Computed values

Calculations on Ba₅Mg in Cmmm, no. 65 with PBEsol yield a D(E) averaged from about 0.2 eV below to about 0.2 eV above E_F of 1.322 states/eV per atom, a G_VRH of 7.05 GPa, a Young's modulus (Voigt–Reuss–Hill average) of 17.37 GPa, a ΔE (vs. C2/m phase) of 25.78 meV per atom, a Poisson's ratio (Voigt–Reuss–Hill average) of 0.232 and a longitudinal sound speed in the polycrystalline material of 2.278 km s⁻¹.
Calculations on MoRh in P4/mmm, no. 123 with r2SCAN yield a mean atomic volume of 14.5 Å³/atom.
Calculations on Sb₂STe₂ in R-3m, no. 166 with vdW-DF2 (remark: doubtful: the gap is so narrow that the bands may be inverted) yield a conduction-band effective mass of 0.08 m₀.
With LDA, we obtain for Sn₃Te₄ in R-3m, no. 166 (remark: doubtful: it includes the strain energy of another functional's geometry) a formation enthalpy of -0.23 eV atom⁻¹.